ordered MnCo2In1.5Ga1.5 in #139 was studied in vdW-DF-cx, where its density of states within about 0.4 eV of the Fermi level equals 0.657 states/eV per atom, its spin polarisation near the Fermi level equals -12.02 % and its largest spin moment on one atom equals 2.798 μB. Within r2SCAN+SOC, BaSrF2 in R-3m (+3% biaxial strain in the (0001) plane) is found to have a volume of 29.5 Å³/atom.